At the hybrid DFT (HSE06) level, Se_Br in CuAlBr4 (copper aluminum bromide) (P-42c, no. 112) (remark: further charges may be stable) shows a (1−/0) defect level above the top of the valence band of 1.73 eV and a (1−/0) defect level below the bottom of the conduction band of 2.25 eV.